DFT results

## cubic indium(III) oxide, Hg$_{In}$ center, charge 0, spin 1/2, on the In site with 6 O at a mean 2.19 Å, about C2 symmetry, nucleus: In with 6 O at 2.16 to 2.19 Å, 2.19 Å from the atom with the most spin, mean of 2 alike
DD-PBE0 on HSE06 geometries results
remark: the isotropic part lacks core polarization
A$_{iso}$(¹¹⁵In): -41.3 MHz
¹¹⁵In dipolar hyperfine coupling T (A∥ = A$_{iso}$ + 2T): 1.49 MHz